DFT results

At the DFT (r2SCAN) level, Au on C's site in Ti3SiC2 [P63/mmc] shows a partial charge on gold from Bader analysis of -1.09 e, an Au site moment, m(Au) of 0 μ_B, a relaxation volume ΔV_rel of 14.2 Å^3, a nearest Au–Ti separation of 2.45 Å, a nearest Au–C separation of 2.50 Å and a nearest Au–Si separation of 3.08 Å.
According to HSE06 on r²SCAN geometries, P-site C at the 30° Ga-core Shockley partial in cubic GaP [F-43m] (Burgers vector 1/6⟨112⟩, line along ⟨110⟩, glide plane (111), core structure: glide set, with its core atoms paired along the line, one defect per 15.4 Å of line) (remark: not checked against measurements) has a stable q (core site, EF − EV = Eg/2) of 1 e and a stable q (bulk site, EF − EV = Eg/2) of -1 e.
According to PBEsol (partly with r²SCAN force constants) + T-matrix and Boltzmann transport, the Pt interstitial (Pt_i) in zincblende Ge0.5Si0.5 (ordered model, neutral, 1e20 defects/cm³) (remark: the same calculation in r2SCAN missed its lab check; may not be converged in the phonon mesh; from a small supercell, whose images affect the defect strongly; the real, disordered material conducts heat much less well; rough, as an atom is too loosely held to be harmonic) has a lattice contribution to thermal conductivity at room temperature including boundary scattering with Lb = 20 nm of 6.14 W/m-K, a lattice contribution to thermal conductivity at room temperature including boundary scattering with Lb = 100 nm of 10.5 W/m-K and a lattice contribution to thermal conductivity at room temperature including boundary scattering with Lb = 1000 nm of 15.3 W/m-K.
At the DFT (r2SCAN) level, In replacing Nb (In_Nb) in tetragonal Nb4N3 [I4/mmm] (the lowest of the inequivalent sites) shows a partial charge on indium from Bader analysis of 1.04 e, an In site moment, m(In) of 0 μ_B, a relaxation volume ΔV_rel of 3.6 Å^3, a nearest In–N separation of 2.28 Å and a nearest In–Nb separation of 2.86 Å.
At the r²SCAN on HSE06 geometries level, Si on Zr's site next to interstitial O in monoclinic ZrO2 [P21/c] (charge -1, spin 1/2, about C1 symmetry, nucleus: O with 3 Zr at 2.01 to 2.16 Å and 1 O at 2.29 Å, 2.29 Å from the atom with the most spin) (remark: this charge is never the stable one) shows a nuclear quadrupole coupling constant of ¹⁷O of 2.33 MHz and a net unpaired spin inside the atomic Voronoi polyhedron of 0.035 electrons.
According to PBEsol on rescaled r²SCAN geometries, F migration by the interstitial mechanism in Nb [Im-3m] (remark: not checked against measurements) has a 3D migration energy barrier Em without zero-point correction of 0.53 eV and a ZPE-corrected 3D migration barrier (ZPE from r2SCAN) of 0.52 eV.
At the transition-state theory on rev-vdW-DF2//r²SCAN+rVV10 level, the reaction C3H8(g) → CH(CH3)2* + H* (dissociative adsorption; CH(CH3)2 goes to the In atom and H to the N atom) at two top atoms that face each other across a trough (bare In and bare N) on clean InN(10-10) surface (1.61 nm² cell) (remark: r2SCAN+rVV10 missed its lab check on barriers) shows a log10 r (r in s⁻¹ per free site), from the gas phase at 1 Torr and 400 °C of -1.2, a log10 r (r in s⁻¹ per free site), from the gas phase at 1 Torr and 550 °C of -0.7, a log10 r (r in s⁻¹ per free site), from the gas phase at 1 Torr and 700 °C of -0.2, a log10 of the rate constant in s⁻¹ from the adsorbed state at 400 °C of 7.2, a log10 of the rate constant in s⁻¹ from the adsorbed state at 550 °C of 8.1 and a log10 of the rate constant in s⁻¹ from the adsorbed state at 700 °C of 8.7.
According to hybrid DFT (HSE06), a complex of a Hf vacancy and an O vacancy (V_Hf–V_O) in m-HfO2 (on the O site with 3 Hf neighbours at a mean 2.08 Å, net spin 0 μB at charge -2 and 1 μB at charge -3, in a metastable form at charge -3) (remark: such barriers missed their lab check, and real ones can be far lower) has a classical electron trapping barrier from configuration-coordinate potential energy curves, defect charge -2 before capture of 0.16 eV.
At the HISS level, extra H atom at an interstitial site near the amorphous Al2O3/amorphous Si3N4 interface (2.3 Å into the amorphous Si3N4 from interface 2, bonded to 1 N at charge +1, bonded to 1 Si at charge -1) (remark: one site in one model; shallow levels aren't counted) shows an equilibrium charge state for EF = E_VBM of a-Si3N4 of 1 e and a charge state of lowest formation energy at the conduction band minimum of amorphous Si3N4 of -1 e.
According to r²SCAN on HSE06 geometries, a complex of Zn replacing Sn and Zn replacing Sn (Zn_Sn–Zn_Sn) in tetragonal rutile SnO2 (charge -3, spin 1/2, about Cs symmetry, nucleus: O with 1 Sn at 2.10 Å and 2 Zn at 2.15 to 2.21 Å, with the most spin) (remark: in a test radical the isotropic part was over 25% off the all-electron value) has an a_iso(¹⁷O) of -102 MHz and a ¹⁷O anisotropic HFCC A_aniso (A∥ = A_iso + 2A_aniso) of -125 MHz.
At the LAK ΔSCF on r²SCAN geometries level, an O atom (neighbours Zn at 1.97 Å (which has 4 O), Zn at 2.05 Å (4 O), Zn at 2.07 Å (5 O), In at 2.10 Å (6 O)) in amorphous indium zinc oxide with an atomic In:Zn ratio of 1:2 (defect-free, quenched sample 5) (remark: not checked against measurements; a learned potential made the glass) shows a core-electron binding energy shift ΔCEBE of O 1s from the O mean in the defect-free film of -0.30 eV.
According to rev-vdW-DF2, the splitting of Al(C2H5)3* into Al(C2H5)2* and C2H5* on the aluminum-terminated (110) face of Al3Ta already carrying 5.7 adsorbed bromine atoms per square nanometer (1.4 nm² cell) (remark: this method missed its lab check on clean surfaces' barriers; the barrier may be far too high, as the path may not begin at the reactant's lowest pose; the layer rearranges into a higher form than its reference, and a lower one may exist; any barrier to entering the layer is left out; only an estimate, as no saddle converged) has a transition-state energy relative to the gas-phase reactant of -0.78 eV.
According to r²SCAN+rVV10//rev-vdW-DF2, Ni(tmeda)Cl2* + Al(CH3)2Cl* -> Ni(tmeda)Cl* + Al(CH3)2Cl2* on the Al-terminated (10-11) surface of Ni2Al3 (tmeda: tetramethylethylenediamine) (remark: this method puts whole depositions too far uphill) has a reaction energy with each species adsorbed separately of -0.30 eV.
At the HSE06 on r²SCAN+rVV10 geometries level, zinc blende Al0.67Sc0.33N with Zn on 2.08% of the cation sites and Si on 2.08% of the cation sites (stress-free, one quasi-random Al30Sc16SiZnN48 cell) (remark: not checked against measurements) shows an energy relative to the wurtzite phase of 103.7 meV per formula unit.
According to HSE06 on r²SCAN geometries, an In atom (bonded to 6 O at 2.10 to 2.47 Å) in amorphous indium gallium oxide with an atomic In:Ga ratio of 1:2 (defect-free, quenched sample 5) (remark: such values missed their lab check, which had only other elements; a learned potential made the glass) has a ¹¹⁵In quadrupolar coupling constant C_Q of -241 MHz.
At the r²SCAN+rVV10 level, (Na, Nb) co-substituted perovskite SrTiO3 (1 Na on Sr sites and 1 Nb on Ti sites per 8 formula units) (one quasi-random cell, stress-free, space group Cm, pseudocubic axes a ≤ b ≤ c) (remark: not checked against measurements; the cell is polar, so this may be a frozen ferroelectric's response; omits the quantum motion that keeps real SrTiO3 non-polar; includes local shifts around the defects) shows a point-charge polarization with formal ionic charges of 14.3 μC/cm2.
At the hybrid DFT (HSE06) level, polar o-phase Hf0.5Zr0.5O2 (Pca2_1) doped with Sr on 3.12% of cation sites, with 1.56% of the O sites vacant for charge compensation and a further 1.56% vacant uncompensated (stress-free, one quasi-random Zr16Hf15SrO62 cell) (remark: not checked against measurements) shows a polycrystalline bulk modulus in the Hill approximation of 201 GPa and a VRH shear modulus of 100 GPa.
At the DFT (r2SCAN) level, Co replacing Al at the Σ = 3 (112)[1-10] symmetrical tilt grain boundary in Cu3Au-type Al3Sc (1.22 solute atoms per nm²) shows a shortest Co-Al contact of 2.53 Å, a shortest Co-Sc contact of 2.70 Å, a Bader charge of the Co solute of -1.49 e and an expansion normal to the boundary relative to the clean boundary of -0.05 Å.
According to RPBE on r²SCAN geometries, Ag migration by the vacancy mechanism in ZrC [Fm-3m] (on Zr's site, paired with a vacancy of Zr) (remark: not checked against measurements; a lower resting form isn't counted) has a solute–vacancy binding energy (positive = attractive) of 3.13 eV.
At the DFT (r2SCAN) level, N replacing O (N_O) in anatase TiO2 [I41/amd] (net spin 1 μB at charge 0 and 0 μB at charge -1) (remark: one charge is never the lowest (negative U); the host also self-traps holes; such energies were too low in their lab check) shows a vertical photoluminescence energy for hole capture at charge -1 of 0.07 eV and a vertical photoionization energy for hole emission from charge state 0 of 2.02 eV.
At the rev-vdW-DF2 level, CH3CNCH(CH2)CH2* on Al-terminated NiAl(100) shows a Bader net charge Q_ads of -2.31 e, an adsorption-induced work function shift Δφ for a surface area of 1.0 nm² per adsorbate of -0.55 eV and a harmonic ν_max of the adsorbate of 3011 cm⁻¹.
At the r²SCAN+rVV10 level, initially bare Au(111), after adsorbing 13.7 F per nm² (0.87 nm² cell) (remark: a rebuilt layer, which a real surface needn't reach) shows an initial mean Bader charge on lifted surface Au with 4 bonds to added F of -0.04 e, a final mean Bader charge on lifted surface Au with 4 bonds to added F of 1.50 e, a mean length before the modification step of the back bonds to gold that remain intact, at a lifted surface gold atom bonded to 4 of the added fluorine atoms of 2.899 Å and a mean interatomic distance r(Au–Au) in the intact back bonds once the surface is modified, for a lifted surface Au with 4 added F attached of 3.426 Å.
At the r²SCAN+rVV10 level, the reaction N-H* + SnMe(NMe2)3 → N-SnMe(NMe2)2* + HNMe2 (first ligand exchange) on β-Si3N4(0001) (NH2: 6.0/nm², NH: 6.0/nm²) (1.50 nm² cell) shows a TS bond length of the new H-N bond of 1.27 Å, a TS bond length of the new Sn-N bond of 2.38 Å, a TS bond length of the scissile N-H bond of 1.34 Å, a TS bond length of the scissile Sn-N bond of 2.24 Å and a lower limit of the transition-state imaginary vibrational frequency of 1118 cm⁻¹.
According to hybrid DFT (HSE06), a substitutional Te dopant (Te_Ge) in Ge (neutral) (remark: from a small supercell, whose images affect the defect strongly) has a distance between Te and its 4 nearest Ge neighbours of 2.71 Å.